DFT results

crystal	system	theory	remark	result
the aqueous cleavage of the In-O bond of InF2(H2O)-OIn(OH)2(H2O) (a cluster model of In2O3) by HF with H3O⁺	3 further explicit waters, etchant at 1 mol/L, its parts already together, an alternative to the lowest path found, a path on which the metal first binds the new group	PBE0-D3(BJ)/SMD//B3LYP-D4	this method missed its lab check; the metal has fewer neighbors than in many solids, so may react far more easily than its film; the metal may hold too few waters; ωB97M-V's barriers on metals are below measured ones; forms with a further bridge, which can be much lower, were left out	largest free energy barrier at 25 °C measured from the reactants or any preceding minimum 55.4 kJ/mol
Ge–Sn bond oxidation by peracetic acid in water (GeF3–SnH3 cluster model of GeSn)	3 further explicit waters, etchant at 1 mol/L, multistep oxidation	ωB97M-V/SMD//B3LYP-D4	this method missed its lab check	Gibbs free energy barrier at 25 °C (largest rise from the reactants or any preceding minimum, including off-path minima) 80.2 kJ/mol; log10 of the Eyring rate constant per bond (s⁻¹) at 25 °C and 1 M etchant -1.2; per-bond log_10(k_TST/L mol⁻¹ s⁻¹) at 25 °C in the dilute limit -1.2
Si(OH)3-OB(OH)2 + H3PO4 reaction in water (Si–O cleavage, borosilicate glass cluster model)	3 further explicit waters, etchant at 1 mol/L, associative path	ωB97M-V/SMD//B3LYP-D4	this method missed its lab check	largest free energy barrier at 25 °C measured from the reactants or any preceding minimum 62.3 kJ/mol; log10 of the Eyring rate constant per bond (s⁻¹) at 25 °C and 1 M etchant 1.9; per-bond log_10(k_TST/L mol⁻¹ s⁻¹) at 25 °C in the dilute limit 1.9
Si–C scission (cluster: SiF3-CH3, model for: low-k OSG, etchant: aq. HF2⁻)	no further explicit waters, etchant at 1 mol/L, associative path	PBE0-D3(BJ)/SMD//B3LYP-D4	this method missed its lab check; with so few waters the separated reactants lie too high, so the etchant seems too reactive	largest free energy barrier at 25 °C measured from the reactants or any preceding minimum 111.6 kJ/mol; log10 of the Eyring rate constant per bond (s⁻¹) at 25 °C and 1 M etchant -6.7
aqueous oxidation of the Si-Si bond of SiH(SiH3)2-SiH3 (a cluster model of silicon) by peracetic acid with HF	3 further explicit waters, etchant at 1 mol/L, its parts already together, one-step oxidation	ωB97M-V/C-PCM//B3LYP-D4	this method missed its lab check	largest free energy barrier at 25 °C measured from the reactants or any preceding minimum 123.5 kJ/mol; per-bond log10 TST rate (rate in s⁻¹) for 1 M preassociated etchant at T = 25 °C -8.8
the aqueous oxidation of the Si-Ge bond of SiH2(GeH3)-GeH3 (a cluster model of SiGe) by H2O2 with NH3	3 further explicit waters, etchant at 1 mol/L, its parts already together, an alternative to the lowest path found, one-step oxidation	ωB97M-V/C-PCM//B3LYP-D4	this method missed its lab check; ωB97M-V's barriers for Ge and SiGe are far above those from measured etch rates	largest free energy barrier at 25 °C measured from the reactants or any preceding minimum 105.0 kJ/mol
aqueous cleavage of the Si-Si bond of Si(BH3⁻)(SiH3)(OH)-SiH3 (a cluster model of silicon with boron) by water	3 further explicit waters, in pure water, an alternative to the lowest path found, direct path with no adduct	r2SCAN-D4/SMD//B3LYP-D4	this method missed its lab check	largest free energy barrier at 25 °C measured from the reactants or any preceding minimum 114.0 kJ/mol
the aqueous cleavage of the Si-O bond of Si(CH2SiH3)(OH)2-OSiH3 (a cluster model of a low-k film or a silane's monolayer) by water	3 further explicit waters, in pure water, associative path	PBE0-D3(BJ)/SMD//B3LYP-D4	this method missed its lab check	largest free energy barrier at 25 °C measured from the reactants or any preceding minimum 96.1 kJ/mol; log10(k_Eyring/s⁻¹) per bond at 25 °C in pure water -4.0
Si–Si bond-breaking reaction between NH3 and the silicon model molecule SiH3-SiH3 in H2O solution	3 further explicit waters, etchant at 1 mol/L, direct path with no adduct	ωB97M-V/SMD//B3LYP-D4	this method missed its lab check	largest free energy barrier at 25 °C measured from the reactants or any preceding minimum 143.9 kJ/mol; log10 of the Eyring rate constant per bond (s⁻¹) at 25 °C and 1 M etchant -12.4; per-bond log_10(k_TST/L mol⁻¹ s⁻¹) at 25 °C in the dilute limit -12.4
reaction of HBr with Ga(OH)2(H2O)–AsH2 (model compound for GaAs) that cleaves the Ga–As linkage in aqueous solution	3 further explicit waters, etchant at 1 mol/L, its parts already together, a path on which the metal first binds the new group	PBE0-D3(BJ)/SMD//B3LYP-D4	this method missed its lab check; the metal has fewer neighbors than in many solids, so may react far more easily than its film; the metal may hold too few waters; ωB97M-V's barriers on metals are below measured ones	largest free energy barrier at 25 °C measured from the reactants or any preceding minimum 68.9 kJ/mol; per-bond log10 TST rate (rate in s⁻¹) for 1 M preassociated etchant at T = 25 °C 0.7
the aqueous cleavage of the Si-Br bond of SiH(SiH3)2-Br (a cluster model of silicon after a halogen's etch) by water (helped by HF)	3 further explicit waters, etchant at 1 mol/L, associative path	ωB97M-V/C-PCM//B3LYP-D4	this method missed its lab check; rough, as its top isn't a saddle	largest free energy barrier at 25 °C measured from the reactants or any preceding minimum 32.5 kJ/mol; log10 of the Eyring rate constant per bond (s⁻¹) at 25 °C and 1 M etchant 7.1
borosilicate glass Si-O scission by HF2⁻ (aqueous, cluster model SiF3-OB(OH)2)	3 further explicit waters, etchant at 1 mol/L, an alternative to the lowest path found, associative path	LC-ωPBE-D3(BJ)/SMD//B3LYP-D4	this method missed its lab check; rough, as a constrained structure stands in for a saddle	largest free energy barrier at 25 °C measured from the reactants or any preceding minimum 23.0 kJ/mol
aqueous cleavage of the Si-Si bond of Si(BH3⁻)(SiH3)(OH)-SiH3 (a cluster model of silicon with boron) by OH⁻	3 further explicit waters, etchant at 1 mol/L, an alternative to the lowest path found, direct path with no adduct	ωB97M-V/C-PCM//B3LYP-D4	this method missed its lab check; continuum solvation is poor at so high a charge	largest free energy barrier at 25 °C measured from the reactants or any preceding minimum 75.9 kJ/mol
aqueous cleavage of the Si-O bond of Si(CH3)3-OSiH3 (a cluster model of a low-k organosilicate) by water (helped by H2PO4⁻)	3 further explicit waters, etchant at 1 mol/L, direct path with no adduct	r2SCAN-D4/SMD//B3LYP-D4	this method missed its lab check	largest free energy barrier at 25 °C measured from the reactants or any preceding minimum 130.9 kJ/mol; log10 of the Eyring rate constant per bond (s⁻¹) at 25 °C and 1 M etchant -10.1
the aqueous cleavage of the Sn-O bond of Sn(CH3)(OH)2-OSn(OH)2CH3 (a cluster model of a tin-oxo resist) by oxalic acid	3 further explicit waters, etchant at 1 mol/L, an alternative to the lowest path found, a path on which the metal first binds the new group	ωB97M-V/C-PCM//B3LYP-D4	this method missed its lab check; rough, as a constrained structure stands in for a saddle; the metal has fewer neighbors than in many solids, so may react far more easily than its film; the metal may hold too few waters; ωB97M-V's barriers on metals are below measured ones; forms with a further bridge, which can be much lower, were left out	largest free energy barrier at 25 °C measured from the reactants or any preceding minimum 34.9 kJ/mol
cleavage of the Zr–O bond of Zr(OH)3–OSi(OH)3, a molecular model of zirconium silicate, by HF together with H3O⁺ in water	3 further explicit waters, etchant at 1 mol/L, its parts already together, a path on which the metal first binds the new group	ωB97M-V/SMD//B3LYP-D4	this method missed its lab check; the metal has fewer neighbors than in many solids, so may react far more easily than its film; the metal may hold too few waters; ωB97M-V's barriers on metals are below measured ones; forms with a further bridge, which can be much lower, were left out	largest free energy barrier at 25 °C measured from the reactants or any preceding minimum 66.1 kJ/mol; per-bond log10 TST rate (rate in s⁻¹) for 1 M preassociated etchant at T = 25 °C 1.2
the aqueous cleavage of the Si-N bond of Si(OH)3-NHSi(OH)3 (a cluster model of silicon nitride) by OH⁻	3 further explicit waters, etchant at 1 mol/L, associative path	ωB97M-V/C-PCM//B3LYP-D4	this method missed its lab check; ωB97M-V's Si-N barriers are far below those from measured etch rates	largest free energy barrier at 25 °C measured from the reactants or any preceding minimum 48.4 kJ/mol; log10 of the Eyring rate constant per bond (s⁻¹) at 25 °C and 1 M etchant 4.3
water attack on cluster-modeled SiGe (SiH(OH)2-GeH3) with Si-Ge bond rupture in aqueous solution	3 further explicit waters, in pure water, a second alternative to the lowest path found, associative path	ωB97M-V/C-PCM//B3LYP-D4	this method missed its lab check; ωB97M-V's barriers for Ge and SiGe are far above those from measured etch rates	largest free energy barrier at 25 °C measured from the reactants or any preceding minimum 92.7 kJ/mol
aqueous cleavage of the Ti-N bond of Ti(OOH)(OH)2-NHTi(OH)3 (a cluster model of titanium nitride in peroxide) by HCl	3 further explicit waters, etchant at 1 mol/L, its parts already together, a path on which the metal first binds the new group	PBE0-D3(BJ)/SMD//B3LYP-D4	this method missed its lab check; the metal has fewer neighbors than in many solids, so may react far more easily than its film; the metal may hold too few waters; ωB97M-V's barriers on metals are below measured ones; forms with a further bridge, which can be much lower, were left out	largest free energy barrier at 25 °C measured from the reactants or any preceding minimum 40.8 kJ/mol; per-bond log10 TST rate (rate in s⁻¹) for 1 M preassociated etchant at T = 25 °C 5.6
the aqueous cleavage of the Si-N bond of Si(NHSiH3)2(OH)-NHSiH3 (a cluster model of silicon nitride) by HF with HCl	3 further explicit waters, etchant at 1 mol/L, its parts already together, associative path	ωB97M-V/C-PCM//B3LYP-D4	this method missed its lab check; ωB97M-V's Si-N barriers are far below those from measured etch rates	largest free energy barrier at 25 °C measured from the reactants or any preceding minimum 44.0 kJ/mol; per-bond log10 TST rate (rate in s⁻¹) for 1 M preassociated etchant at T = 25 °C 5.1
reaction of HF with InCl2(H2O)–NH2 (model compound for InN) that cleaves the In–N linkage in aqueous solution	3 further explicit waters, etchant at 1 mol/L, a path on which the metal first binds the new group	PBE0-D3(BJ)/SMD//B3LYP-D4	this method missed its lab check; the metal has fewer neighbors than in many solids, so may react far more easily than its film; the metal may hold too few waters; ωB97M-V's barriers on metals are below measured ones	largest free energy barrier at 25 °C measured from the reactants or any preceding minimum 57.2 kJ/mol; log10 of the Eyring rate constant per bond (s⁻¹) at 25 °C and 1 M etchant 2.8
aqueous cleavage of the Si-N bond of Si(OH)2-NH in the ring Si(OH)2NH(SiH2NH)2 (a cluster model of silicon nitride) by F⁻	3 further explicit waters, etchant at 1 mol/L, associative path	ωB97M-V/C-PCM//B3LYP-D4	this method missed its lab check; ωB97M-V's Si-N barriers are far below those from measured etch rates	largest free energy barrier at 25 °C measured from the reactants or any preceding minimum 63.7 kJ/mol; log10 of the Eyring rate constant per bond (s⁻¹) at 25 °C and 1 M etchant 1.6
hydrolysis of the Si–O bond in Si(OH)3-OGa(OH)2(H2O) (gallium silicate cluster model) by water in aqueous solution	3 further explicit waters, in pure water, associative path	LC-ωPBE-D3(BJ)/SMD//B3LYP-D4	this method missed its lab check; the metal has fewer neighbors than in many solids, so may react far more easily than its film; the metal may hold too few waters; forms with a further bridge, which can be much lower, were left out	largest free energy barrier at 25 °C measured from the reactants or any preceding minimum 75.2 kJ/mol; log10(k_Eyring/s⁻¹) per bond at 25 °C in pure water -0.4
the aqueous cleavage of the Si-C bond of Si(OH)3-CH2SiH3 (a cluster model of SiC or SiCO) by water	4 further explicit waters, in pure water, associative path	LC-ωPBE-D3(BJ)/SMD//B3LYP-D4	this method missed its lab check	largest free energy barrier at 25 °C measured from the reactants or any preceding minimum 191.6 kJ/mol; log10(k_Eyring/s⁻¹) per bond at 25 °C in pure water -20.8
oxidation of the Si–Si bond in the silicon cluster model Si(SiH3)(OH)F–SiH3 by aqueous peracetic acid	3 further explicit waters, etchant at 1 mol/L, multistep oxidation	ωB97M-V/C-PCM//B3LYP-D4	this method missed its lab check	largest free energy barrier at 25 °C measured from the reactants or any preceding minimum 74.8 kJ/mol; log10 of the Eyring rate constant per bond (s⁻¹) at 25 °C and 1 M etchant -0.3
Ge–Sn bond oxidation in GeF3-SnH3 (GeSn cluster model) by aqueous H2O2	3 further explicit waters, etchant at 1 mol/L, multistep oxidation	ωB97M-V/C-PCM//B3LYP-D4	this method missed its lab check	Gibbs free energy barrier at 25 °C (largest rise from the reactants or any preceding minimum, including off-path minima) 100.6 kJ/mol; log10 of the Eyring rate constant per bond (s⁻¹) at 25 °C and 1 M etchant -4.8
the aqueous cleavage of the Si-Cl bond of SiH3-Cl by HF2⁻	3 further explicit waters, etchant at 1 mol/L, associative path	ωB97M-V/SMD//B3LYP-D4	this method missed its lab check; rough, as its top isn't a saddle	largest free energy barrier at 25 °C measured from the reactants or any preceding minimum 24.6 kJ/mol; log10 of the Eyring rate constant per bond (s⁻¹) at 25 °C and 1 M etchant 8.5; per-bond log_10(k_TST/L mol⁻¹ s⁻¹) at 25 °C in the dilute limit 8.5
Si–N bond scission by aqueous HF/H3PO4 in the SiN_x model cluster Si(NH2)3-NHSiH3	3 further explicit waters, etchant at 1 mol/L, its parts already together, associative path	ωB97M-V/SMD//B3LYP-D4	this method missed its lab check; probably overstates the barrier, as another protonated group would leave first; ωB97M-V's Si-N barriers are far below those from measured etch rates	Gibbs free energy barrier at 25 °C (largest rise from the reactants or any preceding minimum, including off-path minima) 98.5 kJ/mol; per-bond log10 TST rate (rate in s⁻¹) for 1 M preassociated etchant at T = 25 °C -4.5
Ge-H bond cleavage in Ge(SiH3)F2-H (SiGe cluster model) by aqueous HF2⁻	3 further explicit waters, etchant at 1 mol/L, associative path	LC-ωPBE-D3(BJ)/SMD//B3LYP-D4	this method missed its lab check; ωB97M-V's barriers for Ge and SiGe are far above those from measured etch rates	largest free energy barrier at 25 °C measured from the reactants or any preceding minimum 115.3 kJ/mol; log10 of the Eyring rate constant per bond (s⁻¹) at 25 °C and 1 M etchant -7.4
aqueous cleavage of the Si-N bond of SiH(NH2)2-NHSiH3 (a cluster model of hydrogen-rich nitride or polysilazane) by F⁻	3 further explicit waters, etchant at 1 mol/L, associative path	r2SCAN-D4/SMD//B3LYP-D4	this method missed its lab check; ωB97M-V's Si-N barriers are far below those from measured etch rates	largest free energy barrier at 25 °C measured from the reactants or any preceding minimum 61.3 kJ/mol; log10 of the Eyring rate constant per bond (s⁻¹) at 25 °C and 1 M etchant 2.1
splitting of the silicon–chlorine bond of SiH(SiH3)2–Cl (a cluster mimicking silicon etched with a halogen) by HF2⁻ in water	3 further explicit waters, etchant at 1 mol/L, associative path	LC-ωPBE-D3(BJ)/SMD//B3LYP-D4	this method missed its lab check; rough, as its top isn't a saddle	largest free energy barrier at 25 °C measured from the reactants or any preceding minimum 40.1 kJ/mol; log10 of the Eyring rate constant per bond (s⁻¹) at 25 °C and 1 M etchant 5.8
the aqueous cleavage of the Si-N bond of Si(NHSiH3)2F-NHSiH3 (a cluster model of silicon nitride) by F⁻	3 further explicit waters, etchant at 1 mol/L, an alternative to the lowest path found, associative path	PBE0-D3(BJ)/SMD//B3LYP-D4	this method missed its lab check; ωB97M-V's Si-N barriers are far below those from measured etch rates	largest free energy barrier at 25 °C measured from the reactants or any preceding minimum 85.8 kJ/mol